Relaxed structures from a DFT study of an adlayer of OH on Al-terminated D023-ZrAl3(110)

They can include metastable forms and reference structures, such as a clean host or a free molecule. Learned potentials proposed many of the starting structures, and made any amorphous part.

A slab (Al66H28O28Zr18), relaxed in rev-vdW-DF2 with the first 48 atoms held:
140
Lattice="12.1265 0 0 -0.2084 12.1247 0 0 0 25" pbc="T T F"
Al 6.063 0 6
Al 0.993 1.01 6
Al 8.05 2.021 6
Al 2.979 3.031 6
Al 10.036 4.042 6
Al 4.966 5.052 6
Al -0.104 6.062 6
Al 6.952 7.073 6
Al 1.882 8.083 6
Al 8.938 9.094 6
Al 3.869 10.104 6
Al 10.925 11.114 6
Al 3.529 0.505 7.417
Zr 10.662 1.439 7.417
Zr 5.437 2.602 7.417
Al 0.444 3.537 7.417
Al 7.502 4.546 7.417
Zr 2.508 5.481 7.417
Zr 9.41 6.644 7.417
Al 4.416 7.579 7.417
Al 11.474 8.588 7.417
Zr 6.481 9.523 7.417
Zr 1.256 10.685 7.417
Al 8.389 11.62 7.417
Al 6.063 0 8.834
Al 0.993 1.01 8.834
Al 8.05 2.021 8.834
Al 2.979 3.031 8.834
Al 10.036 4.042 8.834
Al 4.966 5.052 8.834
Al -0.104 6.062 8.834
Al 6.952 7.073 8.834
Al 1.882 8.083 8.834
Al 8.938 9.094 8.834
Al 3.869 10.104 8.834
Al 10.925 11.114 8.834
Zr 3.451 0.581 10.25
Al 10.584 1.516 10.25
Al 5.515 2.525 10.25
Zr 0.522 3.46 10.25
Zr 7.423 4.623 10.25
Al 2.43 5.558 10.25
Al 9.488 6.567 10.25
Zr 4.495 7.502 10.25
Zr 11.396 8.665 10.25
Al 6.403 9.599 10.25
Al 1.334 10.608 10.25
Zr 8.467 11.543 10.25
Al 0.978 0.976 11.626
Al 8.093 2.068 11.622
Al 1.91 8.07 11.559
Al 6.112 0.016 11.676
Al 3 3.033 11.707
Al 10.112 4.061 11.661
Al 4.943 5.074 11.664
Al 11.984 6.037 11.709
Al 6.932 7.072 11.723
Al 8.926 9.085 11.671
Al 3.86 10.091 11.729
Al 10.928 11.096 11.723
Zr 5.487 2.637 12.946
Al 7.507 4.532 13.013
Al 3.51 0.553 13.058
Zr 10.788 1.407 13.111
Al 0.618 3.447 13.14
Zr 2.553 5.475 13.118
Zr 9.337 6.704 13.074
Al 11.498 8.522 13.091
Zr 6.475 9.521 13.081
Zr 1.227 10.595 13.098
Al 4.457 7.588 13.245
Al 8.552 11.59 13.191
Al 8.104 1.892 14.314
Al 1.981 8.065 14.268
O 2.272 0.127 14.436
Al 6.161 0.142 14.392
O 8.805 4.809 14.447
Al 10.524 4.011 14.494
O 6.254 4.282 14.486
O 4.613 1.175 14.628
O 1.099 6.545 14.612
O 8.184 10.266 14.688
O 10.498 8.21 14.768
Al 0.875 1.239 14.93
Al 4.79 5.288 14.925
O 5.148 10.623 14.864
O -0.009 10.517 15.034
O 9.755 2.424 15.062
O 8.175 7.292 15.134
H 6.649 3.691 15.251
H 8.387 4.883 15.334
H 2.496 11.81 15.323
H 4.096 1.362 15.441
H 7.795 10.907 15.367
Al 2.543 3.961 15.473
H 11.13 7.946 15.509
Al 3.627 9.645 15.519
Al 6.289 7.943 15.604
Al 9.006 8.951 15.621
H 0.27 9.849 15.685
Al 10.82 11.679 15.669
H 8.475 6.649 15.819
H 5.591 10.673 15.754
H 9.907 1.77 15.869
O 2.11 2.259 15.982
O 7.302 2.574 15.994
O 11.056 4.821 15.974
Al 0.31 5.882 16.005
O 6.73 12 16.125
O 5.741 6.307 16.226
O 2.36 8.371 16.209
O 4.222 4.045 16.287
O 3.038 11.13 16.413
H 6.997 0.77 16.53
O 0.323 0.441 16.6
H 7.963 2.896 16.636
O 4.951 8.901 16.623
O 10.081 10.076 16.62
H 8.925 0.3 16.673
O 9.865 0.56 16.747
H 4.815 3.412 16.738
H 1.509 8.384 16.709
O 7.592 8.77 16.849
H 2.074 1.992 16.919
O 1.572 4.859 16.868
O -0.103 7.405 16.871
H 5.092 6.385 16.987
H 2.265 11.022 16.993
H 11.358 3.672 17.131
H 12.084 1.149 17.179
H 3.113 7.217 17.282
H 7.241 9.515 17.368
H 9.675 10.431 17.431
H 1.106 4.225 17.47
H 4.65 8.49 17.453
H 11.462 7.398 17.661
O 11.812 3.071 17.819
H 3.197 5.823 17.934
O 3.656 6.686 17.933
H 11.206 3.019 18.576
